Computed values

Task: estimate the transition-state theory with Eckart tunneling on PW6B95-D3(BJ)//ωB97X-D3(BJ) result for the addition VOCl3(g) + H2O(g) → V(OH)2Cl3(g) (remark: not checked against measurements; may be far slower at low pressure).
Answer: log10 of the high-pressure-limit rate constant (cm³ molecule⁻¹ s⁻¹) at 100 °C -31.7, log10 of the high-pressure-limit rate constant (cm³ molecule⁻¹ s⁻¹) at 200 °C -27.9, log10 of the high-pressure-limit rate constant (cm³ molecule⁻¹ s⁻¹) at 300 °C -25.4 and log10 of the high-pressure-limit rate constant (cm³ molecule⁻¹ s⁻¹) at 400 °C -23.6

Q: What does transition-state theory with Eckart tunneling on PW6B95-D3(BJ)//ωB97X-D3(BJ) give for the gas-phase reaction Hf(N(CH3)2)4 + SiH3NHSiH3 → Hf(N(SiH3)2)(N(CH3)2)3 + HN(CH3)2 (second reactant: a molecular model of an imide bridge; surface modeled: silicon nitride) (remark: not checked against measurements; overstated, as the saddle lies below the reactants)?
A: The log10 of the high-pressure-limit rate constant (cm³ molecule⁻¹ s⁻¹) at 100 °C is -15.9, the log10 of the high-pressure-limit rate constant (cm³ molecule⁻¹ s⁻¹) at 200 °C is -16.0, the log10 of the high-pressure-limit rate constant (cm³ molecule⁻¹ s⁻¹) at 300 °C is -16.0 and the log10 of the high-pressure-limit rate constant (cm³ molecule⁻¹ s⁻¹) at 400 °C is -15.9.

Task: estimate the transition-state theory with Eckart tunneling on r2SCAN-D4//ωB97X-D3(BJ) result for the gas-phase proton-transfer reaction Co(CH2CHCH2)(CO)3 + HCl → CoCl(CO)3 + CH3CHCH2 (remark: the same calculation in ωB97M-V missed its lab check on rates; needs a change of spin, so may be far slower).
Answer: log10 of the high-pressure rate constant k∞ (cm³ molecule⁻¹ s⁻¹) on the triplet potential energy surface at T = 100 °C -28.5, log10 of the high-pressure rate constant k∞ (cm³ molecule⁻¹ s⁻¹) on the triplet potential energy surface at T = 200 °C -24.8, log10 of the high-pressure rate constant k∞ (cm³ molecule⁻¹ s⁻¹) on the triplet potential energy surface at T = 300 °C -22.4 and log10 of the high-pressure rate constant k∞ (cm³ molecule⁻¹ s⁻¹) on the triplet potential energy surface at T = 400 °C -20.7

Q: What does transition-state theory with Eckart tunneling on r2SCAN-D4//ωB97X-D3(BJ) give for the gas-phase reaction Hf(N(CH3)2)3Cp + Si(OH)(NH2)3 → Hf(OSi(NH2)3)(N(CH3)2)3 + CpH (second reactant: a molecular model of a silanol on nitride; surface modeled: silicon nitride) (remark: not checked against measurements; another of the model's groups binds in the highest saddle, which may lie too low)?
A: The log10 of the high-pressure-limit rate constant (cm³ molecule⁻¹ s⁻¹) at 100 °C is -18.2, the log10 of the high-pressure-limit rate constant (cm³ molecule⁻¹ s⁻¹) at 200 °C is -18.0, the log10 of the high-pressure-limit rate constant (cm³ molecule⁻¹ s⁻¹) at 300 °C is -17.9 and the log10 of the high-pressure-limit rate constant (cm³ molecule⁻¹ s⁻¹) at 400 °C is -17.8.